Computed values

According to DFT-HSE06, Ir<sub>8</sub>Li<sub>3</sub>ZnGe<sub>4</sub> (I4/mmm) has a formation energy per atom of -0.37 eV per atom.
According to DFT (LDA), Au<sub>3</sub>CuS<sub>2</sub> (I4<sub>1</sub>/amd) (remark: doubtful: it includes the strain energy of another functional's geometry) has a formation energy per atom of 0.09 eV per atom.
At the DFT-PBEsol level, Li2MgCdN2 (R3m) shows a formation energy per atom of -0.35 eV per atom.
According to DFT-PBEsol, AgPdSn (F-43m) has a formation energy per atom of -0.20 eV per atom.
According to TM, K<sub>2</sub>ZrI<sub>4</sub>Br<sub>2</sub> (I4/m) has a formation energy per atom of -1.55 eV per atom.
According to mBEEF, Zn<sub>7</sub>STe<sub>6</sub> (I-4m2) (remark: doubtful: it includes the strain energy of another functional's geometry) has a formation energy per atom of -0.55 eV per atom.
At the AM05 level, MgNi<sub>6</sub>Ga (P4/mmm) (remark: doubtful: it includes the strain energy of another functional's geometry) shows a formation energy per atom of -0.18 eV per atom.
According to DFT (LDA), Ge<sub>2</sub>H<sub>12</sub>B<sub>2</sub>N<sub>2</sub> (P2<sub>1</sub>/c) (remark: doubtful: it includes the strain energy of another functional's geometry) has a formation energy per atom of -0.33 eV per atom.